magnesium diselenite (MgSe2O5) (Pbcn), missing Mg atom; r²SCAN with HSE06 band edges; zero-phonon line energy E_ZPL for capture of an electron by the defect with charge -1: 3.16 eV; dFC (electron capture, initial charge state -1): 1.34 eV; mean phonon energy ħω for electron capture at q = -1: 56 meV; HR factor S, lower limit (e⁻ capture, charge state -1): 24.2; classical NMP barrier (e⁻ capture, initial charge state -1): 0.61 eV; luminescence band maximum for radiative capture of an electron by the defect with charge -1: 1.82 eV